Simulation summary

Task: estimate the r2SCAN-D4//ωB97X-D3(BJ) result for the gas-phase ion-pair formation e⁻ + AlCl(OMe) → AlCl⁻ + OCH3⁺ (rearranged) + e⁻ (remark: not checked against measurements).
Answer: thermochemical threshold E_th(0 K) 10.04 eV

Task: estimate the r2SCAN-D4//ωB97X-D3(BJ) result for the gas-phase dissociative ionization e⁻ + MoCl5(SMe) → MoCl4(SMe) + Cl⁺ + 2 e⁻ (remark: not checked against measurements).
Answer: thermochemical threshold E_th(0 K) 14.27 eV

Q: What does PBE0-D3(BJ)//ωB97X-D3(BJ) give for the gas-phase electron-impact dissociative ionization SiCl(NH₂)₃ + e⁻ → Cl⁺ + Si(NH₂)₃ + 2e⁻ (remark: not checked against measurements)?
A: The thermochemical threshold E_th(0 K) is 17.97 eV.

Q: What does B2GP-PLYP-D3(BJ)//ωB97X-D3(BJ) give for the gas-phase dissociative ionization e⁻ + AlMeBr2 → AlBr2 + CH3⁺ + 2 e⁻ (remark: not checked against measurements)?
A: The thermochemical threshold E_th(0 K) is 13.19 eV.

Task: estimate the CCSD(T)//ωB97X-D3(BJ) result for the gas-phase dissociative ionization e⁻ + AlMe3(NCMe) → AlMe3 + MeCN⁺ + 2 e⁻ (NCMe: acetonitrile) (remark: not checked against measurements).
Answer: thermochemical threshold E_th(0 K) 12.87 eV

Task: estimate the PBE0-D3(BJ)//ωB97X-D3(BJ) result for the gas-phase ion-pair formation e⁻ + AlMe3 → AlMe2⁺ + CH3⁻ + e⁻ (remark: not checked against measurements).
Answer: thermochemical threshold E_th(0 K) 9.65 eV

Task: estimate the ωB97M-V//ωB97X-D3(BJ) result for gas-phase O⁺ formation via e⁻ + CrO → Cr + O⁺ + 2e⁻ (remark: not checked against measurements).
Answer: thermochemical threshold E_th(0 K) 18.00 eV

Q: What does B2GP-PLYP-D3(BJ)//ωB97X-D3(BJ) give for the gas-phase dissociative electron attachment e⁻ + Si(CH2tBu)(OMe)3 → Si(OMe)3⁻ + CH2tBu (remark: not checked against measurements)?
A: The thermochemical threshold E_th(0 K) is 2.66 eV.